DFT results

zincite (ZnO), Os_Zn defect, charge +3, spin 1/2, about Cs symmetry, nucleus: O with 4 Zn at 1.93 to 1.99 Å, 3.94 Å from the atom with the most spin, mean of 2 alike / DD-PBE0 on HSE06 geometries / isotropic ¹⁷O hyperfine coupling a -3.04 MHz / axial ¹⁷O hyperfine coupling b (A∥ = a + 2b) -0.89 MHz / quadrupole coupling eQVzz/h of ¹⁷O -0.47 MHz / net spin on the atom (in its Voronoi cell) 0.004 electrons